Computed values

Within PW91, monoclinic CuKH2O2 in C2, no. 5 (at 5 gigapascals) is found to have a mean electron mass of 0.75 electron masses.
Within GGA-PBE, 2H-GaAgO2 in P63/mmc, no. 194 (remark: doubtful) is found to have a hole mass (harmonic mean over directions) of 1.484 m_e.
trigonal ReHf3S4Se4 in P3m1, no. 156 (at 4 gigapascals) was studied in GGA-PBEsol, where its net moment equals 0.00 μB per atom.
Within BLYP, SrHfSi3O9 in P-6c2 is found to have a hole mass (harmonic mean over directions) of 2.748 m_e.
tetragonal Al3Cu in P4/mmm, no. 123 was studied in LAK, where its volume equals 14.8 Å³ per atom.
Within GGA-PBEsol, perovskite AlTi3N is found to have a volume of 13.7 Å³ per atom.
tausonite (TiSrO3) (-1% strain applied along the [001] axis) was studied in r²SCAN, where its lowest optical phonon at the zone centre (negative if imaginary) equals -57.17 cm⁻¹.
monoclinic Al2InP3 in Cm, no. 8 was studied in MACE-MPA-0 (machine-learned potential), where its volume equals 22.6 Å³ per atom.